Task: estimate the r2SCAN+rVV10 result for Y3Rb3Te2S4 in P-3m1, No. 164.
Answer: magnetic moment 0.0 μ_B/atom

Task: estimate the r2SCAN+U result for FeAgLi4Cl8 in C2/m, No. 12.
Answer: magnetic moment 0.0 μ_B/atom

Task: estimate the r2SCAN+rVV10 result for thallium(I) nitrate (TlNO3) in Pnma, No. 62.
Answer: magnetic moment 0.0 μ_B/atom

Task: estimate the r2SCAN result for LaPt4Sn12 in Im-3.
Answer: magnetic moment 0.0 μ_B/atom

Task: estimate the r2SCAN+U result for TiCr2O8 in C2/m, No. 12.
Answer: magnetic moment 0.0 μ_B/atom

Task: estimate the r2SCAN+U result for IrFeO4 in P21/c, No. 14.
Answer: magnetic moment 0.0 μ_B/atom

Q: What does r2SCAN+rVV10 give for VCaNaO4 in Cmcm, No. 63?
A: The magnetic moment is 0.0 μ_B/atom.

Task: estimate the r2SCAN+U result for Cr3Mg4O13 in P-43m, No. 215.
Answer: magnetic moment 0.0 μ_B/atom

Q: What does PBE give for Sn7Co2La3 in Cmmm, No. 65?
A: The magnetic moment is 0.0 μ_B/atom.

Task: estimate the PBEsol result for K2O7Cl in Pmn21, No. 31 (remark: the magnetic order is undecided).
Answer: magnetic moment 0.0 μ_B/atom

Q: What does r2SCAN+U+rVV10 give for MnCl in P21/m?
A: The magnetic moment is 0.0 μ_B/atom.

Task: estimate the HSE06 result for SnBe2Ba2O6 in R-3m, No. 166.
Answer: magnetic moment 0.0 μ_B/atom

Q: What does r2SCAN give for Rb2Sn4O7 in P-3?
A: The magnetic moment is 0.0 μ_B/atom.

Q: What does HSEsol give for cesium silver indium bromide (Cs2AgInBr6) in P-3m1, No. 164?
A: The magnetic moment is 0.0 μ_B/atom.

Task: estimate the r2SCAN result for Ni2Sr2NaN3 in I4/mmm, No. 139.
Answer: magnetic moment 0.0 μ_B/atom

Task: estimate the HSE06 result for Au2PtK4 in R-3m, No. 166.
Answer: magnetic moment 0.0 μ_B/atom

Task: estimate the r2SCAN result for FeCoO3 in R3c, No. 161.
Answer: magnetic moment 0.0 μ_B/atom

Q: What does PBE give for alpha-lanthanum sulfide?
A: The magnetic moment is 0.0 μ_B/atom.

Q: What does PBE give for TaCa3LiN4 in P-1, No. 2?
A: The magnetic moment is 0.0 μ_B/atom.

Q: What does r2SCAN+U+rVV10 give for O3-potassium chromite?
A: The magnetic moment is 0.0 μ_B/atom.

Task: estimate the PBE result for PbNiF8 in P-1.
Answer: magnetic moment 0.0 μ_B/atom

Task: estimate the r2SCAN result for LiSc2AuSn2 in I-42d.
Answer: magnetic moment 0.0 μ_B/atom

Q: What does HSE06 give for W3Sr2Na2O12 in R32, No. 155?
A: The magnetic moment is 0.0 μ_B/atom.

Task: estimate the r2SCAN result for Fe2CuCaO5 in P21/m, No. 11.
Answer: magnetic moment 0.0 μ_B/atom